crystal  case  functional  remark  result
H-elimination step cyclo[CH2CH2CH2CH2CH]* → cyclo[CH2CH2CH2CHCH]* + H* on an Ni(111) slab  -  harmonic transition-state theory on rev-vdW-DF2  this method missed its lab check on barriers  log10 k_fwd (s⁻¹) at 200 °C 12.6; log10 k_fwd (s⁻¹) at 300 °C 12.7; log10 k_fwd (s⁻¹) at 400 °C 12.8; log₁₀(k_−1/s⁻¹), reverse step, per site with θ = 1 for each reacting adsorbate, T = 300 °C 7.7
the reaction CH2CCH2* → CH2CCH* + H* on Si-terminated MnP-type RhSi(011) (axes b < a < c)  -  harmonic transition-state theory on optB88-vdW//rev-vdW-DF2  the same calculation in rev-vdW-DF2 missed its lab check on barriers  log10 k_fwd (s⁻¹) at 200 °C 2.0; log10 k_fwd (s⁻¹) at 300 °C 4.0; log10 k_fwd (s⁻¹) at 400 °C 5.4; log₁₀(k_−1/s⁻¹), reverse step, per site with θ = 1 for each reacting adsorbate, T = 300 °C 6.8; log10 γ at 300 °C, γ = reaction probability per gas-surface collision 0.0
breakdown of Ti(HI)(NH)I3 already adsorbed on N/Ti-terminated TiN(100) into Ti(NH)I3* and HI*  -  harmonic transition-state theory on rev-vdW-DF2  this method missed its lab check on barriers; the barrier may be far too high, as the path may not begin at the reactant's lowest pose; only an estimate, as no saddle converged  log10 k_fwd (s⁻¹) at 200 °C 3.3; log10 k_fwd (s⁻¹) at 300 °C 4.8; log10 k_fwd (s⁻¹) at 400 °C 5.8; log₁₀(k_−1/s⁻¹), reverse step, per site with θ = 1 for each reacting adsorbate, T = 300 °C 3.6
elementary step CCH2CH2CCCHCHC* + * → CCH2CH2C* + CCHCHC* on Ru(0001)  -  harmonic transition-state theory on RPBE//rev-vdW-DF2  -  log10 k_fwd (s⁻¹) at 200 °C 6.6; log10 k_fwd (s⁻¹) at 300 °C 7.8; log10 k_fwd (s⁻¹) at 400 °C 8.6; log₁₀(k_−1/s⁻¹), reverse step, per site with θ = 1 for each reacting adsorbate, T = 300 °C 2.6
the reaction NbHCp2* → NbH(Cp)* + (Cp)* on Si-terminated NbSi2(10-12)  -  harmonic transition-state theory on RPBE//rev-vdW-DF2  the barrier may be far too high, as the path may not begin at the reactant's lowest pose; the saddle is mainly another motion than the bond's breaking  log10 k_fwd (s⁻¹) at 200 °C -0.5; log10 k_fwd (s⁻¹) at 300 °C 1.9; log10 k_fwd (s⁻¹) at 400 °C 3.6; log₁₀(k_−1/s⁻¹), reverse step, per site with θ = 1 for each reacting adsorbate, T = 300 °C -8.3
the reaction MoO2Cl2* + H* → MoO2Cl* + HCl* on Si-terminated tetragonal MoSi2(112) precovered with 7.3 H per nm²  1.24 nm² cell  harmonic transition-state theory on rev-vdW-DF2  this method missed its lab check on clean surfaces' barriers; the surface itself rearranges; the layer rearranges into a higher form than its reference, and a lower one may exist; an adsorbed state may be short-lived; it may split as it lands; the barrier may be far too high, as the path may not begin at the reactant's lowest pose; may be too fast, as any rise to the separated fragments isn't counted  log10 of the forward rate constant in site⁻¹ s⁻¹ at 200 °C and unit coverages -13.9; log10 of the forward rate constant in site⁻¹ s⁻¹ at 300 °C and unit coverages -9.2; log10 of the forward rate constant in site⁻¹ s⁻¹ at 400 °C and unit coverages -5.8
breakdown of CH2CCHCCH2 already adsorbed on Al/Sc-terminated Al3Sc(111) into CH2CCH* and CH2C*  -  harmonic transition-state theory on RPBE//rev-vdW-DF2  -  log10 k_fwd (s⁻¹) at 200 °C 1.8; log10 k_fwd (s⁻¹) at 300 °C 3.9; log10 k_fwd (s⁻¹) at 400 °C 5.3; log₁₀(k_−1/s⁻¹), reverse step, per site with θ = 1 for each reacting adsorbate, T = 300 °C 4.4
dissociation of adsorbed SiH into adsorbed H and Si on Mo(110) with 10.7 preadsorbed F atoms per nm²  slab area 1.12 × 10⁻¹⁴ cm² per cell  harmonic transition-state theory on rev-vdW-DF2  this method missed its lab check on clean surfaces' barriers; the layer rearranges into a higher form than its reference, and a lower one may exist; the layer has a lower arrangement that the search missed; the saddle is mainly another motion than the bond's breaking  log10 k_fwd (s⁻¹) at 200 °C 10.7; log10 k_fwd (s⁻¹) at 300 °C 11.1; log10 k_fwd (s⁻¹) at 400 °C 11.4; log₁₀(k_−1/s⁻¹), reverse step, per site with θ = 1 for each reacting adsorbate, T = 300 °C 9.9
H-elimination step cyclo[CH(CH3)CH2CH2CH2CH2]* → cyclo[C(CH3)CH2CH2CH2CH2]* + H* on an Ir(211) slab  -  harmonic transition-state theory on optB88-vdW//rev-vdW-DF2  the same calculation in rev-vdW-DF2 missed its lab check on barriers  log10 k_fwd (s⁻¹) at 200 °C 7.9; log10 k_fwd (s⁻¹) at 300 °C 8.6; log10 k_fwd (s⁻¹) at 400 °C 9.1; log₁₀(k_−1/s⁻¹), reverse step, per site with θ = 1 for each reacting adsorbate, T = 300 °C 3.8; log10 γ at 300 °C, γ = reaction probability per gas-surface collision -0.1
elementary step CH3NC(CH3)NCH* + O* → CH3NC(CH3)NC* + OH* on Rh(111)  -  harmonic transition-state theory on optB88-vdW//rev-vdW-DF2  the same calculation in rev-vdW-DF2 missed its lab check on barriers  log10 of the forward rate constant in site⁻¹ s⁻¹ at 200 °C and unit coverages -1.1; log10 of the forward rate constant in site⁻¹ s⁻¹ at 300 °C and unit coverages 1.5; log10 of the forward rate constant in site⁻¹ s⁻¹ at 400 °C and unit coverages 3.4; log₁₀(k_−1/s⁻¹), reverse step, per site with θ = 1 for each reacting adsorbate, T = 300 °C 1.1
the reaction CH4* → CH3* + H* on Al-terminated RuAl(100) precovered with 7.4 CH3 per nm²  1.07 nm² cell  harmonic transition-state theory on rev-vdW-DF2  this method missed its lab check on clean surfaces' barriers; the layer rearranges into a higher form than its reference, and a lower one may exist  log10 k_fwd (s⁻¹) at 200 °C -7.9; log10 k_fwd (s⁻¹) at 300 °C -4.8; log10 k_fwd (s⁻¹) at 400 °C -2.7; log₁₀(k_−1/s⁻¹), reverse step, per site with θ = 1 for each reacting adsorbate, T = 300 °C 3.9; base-10 logarithm of the reaction probability per incident gas molecule at 300 °C, if not blocked by the layer -16.4
CHCCHC* → CHCCC* + H* on the Al-terminated θ-CuAl2(001) surface  -  harmonic transition-state theory on optB88-vdW//rev-vdW-DF2  the same calculation in rev-vdW-DF2 missed its lab check on barriers; the surface itself rearranges  log10 k_fwd (s⁻¹) at 200 °C 2.3; log10 k_fwd (s⁻¹) at 300 °C 4.2; log10 k_fwd (s⁻¹) at 400 °C 5.6
SiBrI3(a) → SiI3(a) + Br(a) on the Si-terminated (110) face of Mo3Si  -  harmonic transition-state theory on r2SCAN+rVV10//rev-vdW-DF2  the same calculation in rev-vdW-DF2 missed its lab check on barriers; it probably has a faster way to split; no saddle was found on the path  log10 k_fwd (s⁻¹) at 200 °C 8.6; log10 k_fwd (s⁻¹) at 300 °C 9.5; log10 k_fwd (s⁻¹) at 400 °C 10.2; log₁₀(k_−1/s⁻¹), reverse step, per site with θ = 1 for each reacting adsorbate, T = 300 °C 5.9; log10 γ at 300 °C, γ = reaction probability per gas-surface collision 0.0
SiCl2OH_ads → SiCl2_ads + OH_ads step on the Ru/Si-terminated surface of CsCl-type RuSi(110)  -  harmonic transition-state theory on rev-vdW-DF2  this method missed its lab check on barriers  log10 k_fwd (s⁻¹) at 200 °C 1.9; log10 k_fwd (s⁻¹) at 300 °C 3.8; log10 k_fwd (s⁻¹) at 400 °C 5.2; log₁₀(k_−1/s⁻¹), reverse step, per site with θ = 1 for each reacting adsorbate, T = 300 °C 10.0
loss of one F atom from adsorbed TiF2 to the Si/Ti-terminated Ti5Si3(0001) surface, leaving TiF* and F*  -  harmonic transition-state theory on r2SCAN+rVV10//rev-vdW-DF2  the same calculation in rev-vdW-DF2 missed its lab check on barriers; run without spin, with rev-vdW-DF2's change with spin added; the program warned about an electronic state  log10 k_fwd (s⁻¹) at 200 °C 4.6; log10 k_fwd (s⁻¹) at 300 °C 6.1; log10 k_fwd (s⁻¹) at 400 °C 7.1; log₁₀(k_−1/s⁻¹), reverse step, per site with θ = 1 for each reacting adsorbate, T = 300 °C 3.5
loss of one H atom from adsorbed NCH2CHN to the Al/Ni-terminated NiAl(110) surface, leaving NCHCHN* and H*  -  harmonic transition-state theory on optB88-vdW//rev-vdW-DF2  the same calculation in rev-vdW-DF2 missed its lab check on barriers  log10 k_fwd (s⁻¹) at 200 °C 3.8; log10 k_fwd (s⁻¹) at 300 °C 5.5; log10 k_fwd (s⁻¹) at 400 °C 6.6; log₁₀(k_−1/s⁻¹), reverse step, per site with θ = 1 for each reacting adsorbate, T = 300 °C 3.3
dissociation of adsorbed MoI2 into adsorbed MoI and I on Mo/N-terminated β-Mo2N(001)  -  harmonic transition-state theory on optB88-vdW//rev-vdW-DF2  the same calculation in rev-vdW-DF2 missed its lab check on barriers; the program warned about an electronic state  log10 k_fwd (s⁻¹) at 200 °C 11.4; log10 k_fwd (s⁻¹) at 300 °C 11.6; log10 k_fwd (s⁻¹) at 400 °C 11.7
the reaction cyclo[CH(SiH2)CHCHCHCH]* → cyclo[CH(SiH)CHCHCHCH]* + H* on Si-terminated ZrSi2(021) (axes c < a < b)  -  harmonic transition-state theory on RPBE//rev-vdW-DF2  -  log10 k_fwd (s⁻¹) at 200 °C 8.0; log10 k_fwd (s⁻¹) at 300 °C 8.9; log10 k_fwd (s⁻¹) at 400 °C 9.5; log₁₀(k_−1/s⁻¹), reverse step, per site with θ = 1 for each reacting adsorbate, T = 300 °C 6.5
dissociation step I2* → 2I* on the silicon-terminated (011) surface of IrSi (indexed with b < a < c)  -  harmonic transition-state theory on optB88-vdW//rev-vdW-DF2  the same calculation in rev-vdW-DF2 missed its lab check on barriers; the saddle is mainly another motion than the bond's breaking  log10 k_fwd (s⁻¹) at 200 °C 12.2; log10 k_fwd (s⁻¹) at 300 °C 12.2; log10 k_fwd (s⁻¹) at 400 °C 12.2; log₁₀(k_−1/s⁻¹), reverse step, per site with θ = 1 for each reacting adsorbate, T = 300 °C -3.7; log10 γ at 300 °C, γ = reaction probability per gas-surface collision 0.0
the reaction AlCl* → Al* + Cl* on W(110)  -  harmonic transition-state theory on r2SCAN+rVV10//rev-vdW-DF2  the same calculation in rev-vdW-DF2 missed its lab check on barriers; DFT didn't follow the whole path  log10 k_fwd (s⁻¹) at 200 °C 6.9; log10 k_fwd (s⁻¹) at 300 °C 7.8; log10 k_fwd (s⁻¹) at 400 °C 8.5; log₁₀(k_−1/s⁻¹), reverse step, per site with θ = 1 for each reacting adsorbate, T = 300 °C 6.9; log10 γ at 300 °C, γ = reaction probability per gas-surface collision 0.0
reaction Ti(N(CH3)2)2(C2H5)Cl* → Ti(N(CH3)2)2Cl* + C2H5* on Al-terminated γ-TiAl(110)  -  harmonic transition-state theory on optB88-vdW//rev-vdW-DF2  the same calculation in rev-vdW-DF2 missed its lab check on barriers  log10 k_fwd (s⁻¹) at 200 °C 7.5; log10 k_fwd (s⁻¹) at 300 °C 8.6; log10 k_fwd (s⁻¹) at 400 °C 9.4; log₁₀(k_−1/s⁻¹), reverse step, per site with θ = 1 for each reacting adsorbate, T = 300 °C 4.9
loss of one H atom from adsorbed CH3CCHC to the Co/Si-terminated CoSi2(110) surface, leaving CH2CCHC* and H*  -  harmonic transition-state theory on optB88-vdW//rev-vdW-DF2  the same calculation in rev-vdW-DF2 missed its lab check on barriers  log10 k_fwd (s⁻¹) at 200 °C 7.1; log10 k_fwd (s⁻¹) at 300 °C 8.0; log10 k_fwd (s⁻¹) at 400 °C 8.7; log₁₀(k_−1/s⁻¹), reverse step, per site with θ = 1 for each reacting adsorbate, T = 300 °C 10.4
splitting of surface-bound (CH3)3CNH2 into surface-bound CH3C(CH3)CH3 and NH2 on the nitrogen-terminated (10-11) face of the epsilon phase of TaN  -  harmonic transition-state theory on optB88-vdW//rev-vdW-DF2  the same calculation in rev-vdW-DF2 missed its lab check on barriers; further bonds break past the saddle  log10 k_fwd (s⁻¹) at 200 °C 3.4; log10 k_fwd (s⁻¹) at 300 °C 5.2; log10 k_fwd (s⁻¹) at 400 °C 6.5; log₁₀(k_−1/s⁻¹), reverse step, per site with θ = 1 for each reacting adsorbate, T = 300 °C -4.2; log10 γ at 300 °C, γ = reaction probability per gas-surface collision 0.0
H2O(a) → OH(a) + H(a) on the Si-terminated (110) face of Mo5Si3  -  harmonic transition-state theory on r2SCAN+rVV10//rev-vdW-DF2  the same calculation in rev-vdW-DF2 missed its lab check on barriers  log10 k_fwd (s⁻¹) at 200 °C 7.1; log10 k_fwd (s⁻¹) at 300 °C 7.9; log10 k_fwd (s⁻¹) at 400 °C 8.5; log₁₀(k_−1/s⁻¹), reverse step, per site with θ = 1 for each reacting adsorbate, T = 300 °C -1.7; log10 γ at 300 °C, γ = reaction probability per gas-surface collision -3.0
SiCl3CH3* → CH3* + SiCl3* on Si-terminated C54-TiSi2(111)  -  harmonic transition-state theory on rev-vdW-DF2  this method missed its lab check on barriers  log10 k_fwd (s⁻¹) at 200 °C -9.9; log10 k_fwd (s⁻¹) at 300 °C -5.9; log10 k_fwd (s⁻¹) at 400 °C -3.0; log₁₀(k_−1/s⁻¹), reverse step, per site with θ = 1 for each reacting adsorbate, T = 300 °C -7.4; log10 γ at 300 °C, γ = reaction probability per gas-surface collision -18.9
Ir(CH3CH(CH2)CH3)(CO)3(ad) + H(ad) → Ir(CO)3(ad) + CH3CH(CH3)CH3(ad) (IrAl(110) slab, Al/Ir termination)  -  harmonic transition-state theory on rev-vdW-DF2  this method missed its lab check on barriers  log10 of the forward rate constant in site⁻¹ s⁻¹ at 200 °C and unit coverages 0.9; log10 of the forward rate constant in site⁻¹ s⁻¹ at 300 °C and unit coverages 3.0; log10 of the forward rate constant in site⁻¹ s⁻¹ at 400 °C and unit coverages 4.5; log₁₀(k_−1/s⁻¹), reverse step, per site with θ = 1 for each reacting adsorbate, T = 300 °C 1.0
elementary step CH2N* + * → HCN* + H* on Co(0001)  -  harmonic transition-state theory on RPBE//rev-vdW-DF2  -  log10 k_fwd (s⁻¹) at 200 °C 4.8; log10 k_fwd (s⁻¹) at 300 °C 6.3; log10 k_fwd (s⁻¹) at 400 °C 7.3; log₁₀(k_−1/s⁻¹), reverse step, per site with θ = 1 for each reacting adsorbate, T = 300 °C 4.4
surface step Al(CH3)3* + TiBr4* → Al(CH3)3Br* + TiBr3* on the aluminum-terminated (110) face of Al3Ti  -  harmonic transition-state theory on optB88-vdW//rev-vdW-DF2  the same calculation in rev-vdW-DF2 missed its lab check on barriers; the program warned about an electronic state  log10 of the forward rate constant in site⁻¹ s⁻¹ at 200 °C and unit coverages 2.3; log10 of the forward rate constant in site⁻¹ s⁻¹ at 300 °C and unit coverages 4.2; log10 of the forward rate constant in site⁻¹ s⁻¹ at 400 °C and unit coverages 5.5; log₁₀(k_−1/s⁻¹), reverse step, per site with θ = 1 for each reacting adsorbate, T = 300 °C 5.3
CH3CHCH(a) → CH3CCH(a) + H(a) on the Al-terminated (110) face of Al3Ta  -  harmonic transition-state theory on RPBE//rev-vdW-DF2  -  log10 k_fwd (s⁻¹) at 200 °C -1.9; log10 k_fwd (s⁻¹) at 300 °C 0.5; log10 k_fwd (s⁻¹) at 400 °C 2.2; log₁₀(k_−1/s⁻¹), reverse step, per site with θ = 1 for each reacting adsorbate, T = 300 °C 7.3
the reaction Al(CH3CH(CH2)CH3)2(iPr-amd)* → Al(CH3CH(CH2)CH3)(iPr-amd)* + CH3CH(CH2)CH3* on Al/Co-terminated CoAl(110)  iPr-amd: N,N'-diisopropylacetamidinate  harmonic transition-state theory on r2SCAN+rVV10//rev-vdW-DF2  the same calculation in rev-vdW-DF2 missed its lab check on barriers; the slab's lower magnetic state isn't used; further bonds break past the saddle  log10 k_fwd (s⁻¹) at 200 °C 12.1; log10 k_fwd (s⁻¹) at 300 °C 12.3; log10 k_fwd (s⁻¹) at 400 °C 12.4; log₁₀(k_−1/s⁻¹), reverse step, per site with θ = 1 for each reacting adsorbate, T = 300 °C 1.5; log10 γ at 300 °C, γ = reaction probability per gas-surface collision 0.0
elementary step CH2CNCH2* + * → CH2CN* + CH2* on Cu(111)  -  harmonic transition-state theory on RPBE//rev-vdW-DF2  -  log10 k_fwd (s⁻¹) at 200 °C 1.5; log10 k_fwd (s⁻¹) at 300 °C 3.8; log10 k_fwd (s⁻¹) at 400 °C 5.4; log₁₀(k_−1/s⁻¹), reverse step, per site with θ = 1 for each reacting adsorbate, T = 300 °C 7.0
reaction Ni(CH3CH(CH3)NC(CH3)NC(CH3)CH3)* → Ni* + CH3CH(CH3)NC(CH3)NC(CH3)CH3* on Ni-terminated δ-Ni2Si(100) (axes b < a < c)  -  harmonic transition-state theory on r2SCAN+rVV10//rev-vdW-DF2  the same calculation in rev-vdW-DF2 missed its lab check on barriers  log10 k_fwd (s⁻¹) at 200 °C 8.8; log10 k_fwd (s⁻¹) at 300 °C 9.4; log10 k_fwd (s⁻¹) at 400 °C 9.8; log₁₀(k_−1/s⁻¹), reverse step, per site with θ = 1 for each reacting adsorbate, T = 300 °C 11.3